First-principles data

Within r²SCAN, Au4Zn2Ga in Cmcm is found to have a plasma frequency of 7.43 eV, a rms Fermi velocity of 11.5 ×10⁵ m/s, a resistivity times mean free path of 10.6 ×10⁻¹⁶ Ω m², a lowest plasma frequency of 5.94 eV, a highest plasma frequency of 8.12 eV and a resistivity times mean free path along best axis of 9.17 ×10⁻¹⁶ Ω m².
Within r²SCAN, BGaMo2 in P63/mmc, hexagonal is found to have a plasma frequency of 4.13 eV, a rms Fermi velocity of 4.23 ×10⁵ m/s, a resistivity times mean free path of 13.5 ×10⁻¹⁶ Ω m², a lowest plasma frequency of 3.52 eV, a highest plasma frequency of 4.40 eV and a resistivity times mean free path along best axis of 11.7 ×10⁻¹⁶ Ω m².
Within r²SCAN, Dy4MgRh in F-43m, cubic is found to have a plasma frequency of 1.39 eV, a rms Fermi velocity of 1.49 ×10⁵ m/s and a resistivity times mean free path of 41.4 ×10⁻¹⁶ Ω m².
Within r²SCAN, BiPd8Si2 in C2/m, monoclinic is found to have a plasma frequency of 4.74 eV, a rms Fermi velocity of 5.94 ×10⁵ m/s, a resistivity times mean free path of 13.7 ×10⁻¹⁶ Ω m², a lowest plasma frequency of 4.05 eV, a highest plasma frequency of 5.13 eV and a resistivity times mean free path along best axis of 11.9 ×10⁻¹⁶ Ω m².
Within r²SCAN, V6W5Al in Immm is found to have a plasma frequency of 4.06 eV, a rms Fermi velocity of 3.61 ×10⁵ m/s, a resistivity times mean free path of 11.6 ×10⁻¹⁶ Ω m², a lowest plasma frequency of 3.70 eV, a highest plasma frequency of 4.36 eV and a resistivity times mean free path along best axis of 9.63 ×10⁻¹⁶ Ω m².
Within r²SCAN, AgCaLa in P-62m, hexagonal is found to have a plasma frequency of 1.72 eV, a rms Fermi velocity of 1.84 ×10⁵ m/s, a resistivity times mean free path of 34.1 ×10⁻¹⁶ Ω m², a lowest plasma frequency of 1.63 eV, a highest plasma frequency of 1.90 eV and a resistivity times mean free path along best axis of 27.3 ×10⁻¹⁶ Ω m².
Within r²SCAN, In3Ir2Sr3 in Cmcm, orthorhombic is found to have a plasma frequency of 2.76 eV, a rms Fermi velocity of 3.43 ×10⁵ m/s, a resistivity times mean free path of 25.6 ×10⁻¹⁶ Ω m², a lowest plasma frequency of 1.42 eV, a highest plasma frequency of 3.37 eV and a resistivity times mean free path along best axis of 15.4 ×10⁻¹⁶ Ω m².
Mg4N8Nb3Zr in R-3m, rhombohedral was studied in r²SCAN, where its plasma frequency equals 4.36 eV, its rms Fermi velocity equals 5.49 ×10⁵ m/s, its resistivity times mean free path equals 14.8 ×10⁻¹⁶ Ω m², its lowest plasma frequency equals 2.61 eV, its highest plasma frequency equals 5.01 eV and its resistivity times mean free path along best axis equals 11.3 ×10⁻¹⁶ Ω m².
Pd6Au5Ge in Immm was studied in r²SCAN, where its plasma frequency equals 4.91 eV, its rms Fermi velocity equals 7.62 ×10⁵ m/s, its resistivity times mean free path equals 16.3 ×10⁻¹⁶ Ω m², its lowest plasma frequency equals 4.68 eV, its highest plasma frequency equals 5.21 eV and its resistivity times mean free path along best axis equals 14.1 ×10⁻¹⁶ Ω m².
Within r²SCAN, AgLa4 in I4/mmm, tetragonal is found to have a plasma frequency of 3.18 eV, a rms Fermi velocity of 3.99 ×10⁵ m/s, a resistivity times mean free path of 20.8 ×10⁻¹⁶ Ω m², a lowest plasma frequency of 1.87 eV, a highest plasma frequency of 3.66 eV and a resistivity times mean free path along best axis of 15.9 ×10⁻¹⁶ Ω m².
Ni2Sc2Zn3 in C2/m, monoclinic was studied in r²SCAN, where its plasma frequency equals 4.36 eV, its rms Fermi velocity equals 4.53 ×10⁵ m/s, its resistivity times mean free path equals 12.5 ×10⁻¹⁶ Ω m², its lowest plasma frequency equals 2.85 eV, its highest plasma frequency equals 5.36 eV and its resistivity times mean free path along best axis equals 8.65 ×10⁻¹⁶ Ω m².
Within r²SCAN, TiTaZn2 in P4/mmm is found to have a plasma frequency of 5.17 eV, a rms Fermi velocity of 6.07 ×10⁵ m/s, a resistivity times mean free path of 11.6 ×10⁻¹⁶ Ω m², a lowest plasma frequency of 3.69 eV, a highest plasma frequency of 5.76 eV and a resistivity times mean free path along best axis of 9.37 ×10⁻¹⁶ Ω m².
Within r²SCAN, GePt2SnSr in P4/nmm, tetragonal is found to have a plasma frequency of 4.78 eV, a rms Fermi velocity of 6.69 ×10⁵ m/s, a resistivity times mean free path of 14.8 ×10⁻¹⁶ Ω m², a lowest plasma frequency of 3.25 eV, a highest plasma frequency of 5.39 eV and a resistivity times mean free path along best axis of 11.3 ×10⁻¹⁶ Ω m².
Within r²SCAN, Ca6RhAg2 in P-62m is found to have a plasma frequency of 2.65 eV, a rms Fermi velocity of 4.22 ×10⁵ m/s, a resistivity times mean free path of 32.4 ×10⁻¹⁶ Ω m², a lowest plasma frequency of 2.60 eV, a highest plasma frequency of 2.77 eV and a resistivity times mean free path along best axis of 27.5 ×10⁻¹⁶ Ω m².
MoNbTe4 in Pm, monoclinic was studied in r2SCAN+rVV10, where its plasma frequency equals 0.58 eV, its rms Fermi velocity equals 1.69 ×10⁵ m/s, its resistivity times mean free path equals 276 ×10⁻¹⁶ Ω m², its lowest plasma frequency equals 0.48 eV, its highest plasma frequency equals 0.64 eV and its resistivity times mean free path along best axis equals 215 ×10⁻¹⁶ Ω m².
YPd5Ag2 in I4/mmm was studied in r²SCAN, where its plasma frequency equals 3.94 eV, its rms Fermi velocity equals 5.32 ×10⁵ m/s, its resistivity times mean free path equals 19.8 ×10⁻¹⁶ Ω m², its lowest plasma frequency equals 3.80 eV, its highest plasma frequency equals 4.02 eV and its resistivity times mean free path along best axis equals 19.1 ×10⁻¹⁶ Ω m².
CrEuO3 in Pnma, orthorhombic was studied in r2SCAN+U, where its plasma frequency equals 0.48 eV, its rms Fermi velocity equals 0.55 ×10⁵ m/s, its resistivity times mean free path equals 135 ×10⁻¹⁶ Ω m², its lowest plasma frequency equals 0.38 eV, its highest plasma frequency equals 0.56 eV and its resistivity times mean free path along best axis equals 115 ×10⁻¹⁶ Ω m².
BaRhSn in P213 was studied in r²SCAN, where its plasma frequency equals 2.98 eV, its rms Fermi velocity equals 3.50 ×10⁵ m/s and its resistivity times mean free path equals 21.2 ×10⁻¹⁶ Ω m².
Ni4Co2PdSe12 in C2/m was studied in r2SCAN+rVV10, where its plasma frequency equals 2.60 eV, its rms Fermi velocity equals 3.45 ×10⁵ m/s, its resistivity times mean free path equals 27.8 ×10⁻¹⁶ Ω m², its lowest plasma frequency equals 2.16 eV, its highest plasma frequency equals 3.22 eV and its resistivity times mean free path along best axis equals 19.9 ×10⁻¹⁶ Ω m².
Within r²SCAN, Fe2Hf4In5 in P2/m, monoclinic is found to have a plasma frequency of 3.33 eV, a rms Fermi velocity of 4.58 ×10⁵ m/s, a resistivity times mean free path of 22.1 ×10⁻¹⁶ Ω m², a lowest plasma frequency of 2.22 eV, a highest plasma frequency of 4.44 eV and a resistivity times mean free path along best axis of 13.3 ×10⁻¹⁶ Ω m².
Within r²SCAN, Au6Ge2Zn in C2/m, monoclinic is found to have a plasma frequency of 6.07 eV, a rms Fermi velocity of 8.98 ×10⁵ m/s, a resistivity times mean free path of 12.4 ×10⁻¹⁶ Ω m², a lowest plasma frequency of 5.74 eV, a highest plasma frequency of 6.40 eV and a resistivity times mean free path along best axis of 11.1 ×10⁻¹⁶ Ω m².
AsSb4Y5 in I4/mmm, tetragonal was studied in r2SCAN+rVV10, where its plasma frequency equals 1.87 eV, its rms Fermi velocity equals 5.97 ×10⁵ m/s, its resistivity times mean free path equals 87.4 ×10⁻¹⁶ Ω m², its lowest plasma frequency equals 1.84 eV, its highest plasma frequency equals 1.92 eV and its resistivity times mean free path along best axis equals 83.2 ×10⁻¹⁶ Ω m².
Hg2Na3 in P42/mnm, tetragonal was studied in r²SCAN, where its plasma frequency equals 3.37 eV, its rms Fermi velocity equals 5.67 ×10⁵ m/s, its resistivity times mean free path equals 26.9 ×10⁻¹⁶ Ω m², its lowest plasma frequency equals 2.86 eV, its highest plasma frequency equals 4.21 eV and its resistivity times mean free path along best axis equals 18.2 ×10⁻¹⁶ Ω m².
Zr2CoPt3Si4 in P-4m2 was studied in r²SCAN, where its plasma frequency equals 2.22 eV, its rms Fermi velocity equals 4.57 ×10⁵ m/s, its resistivity times mean free path equals 47.9 ×10⁻¹⁶ Ω m², its lowest plasma frequency equals 1.46 eV, its highest plasma frequency equals 2.51 eV and its resistivity times mean free path along best axis equals 37.1 ×10⁻¹⁶ Ω m².